Simulation summary

Within GGA-PBEsol, ordered AgTa₀.₅Nb₀.₅O₃ (space group No. 148) is found to have a hole mass (harmonic mean over directions) of 1.676 m_e.
ordered GaTe₀.₅Se₀.₅ (space group No. 156) (biaxially strained by -0.8% in the (0001) plane) was studied in PBE+D3(BJ), where its hole mass (harmonic mean over directions) equals 0.149 m_e, its energy relative to the unstrained cell equals 1.184 meV/atom and its mean in-plane stress, positive in tension equals -0.785 GPa.